Simulation summary

Compound; Symmetry; Method; Elastic constant C44 [GPa]; Poisson's ratio (Hill average); Longitudinal speed of sound in a polycrystal [km/s]; Transverse speed of sound in a polycrystal [km/s]; Elastic Debye temperature [K]
Al2CrRh4Ru; P4/mmm; SevenNet-l3i5 (machine-learned potential); 111.8; 0.348; 5.624; 2.714; 377.9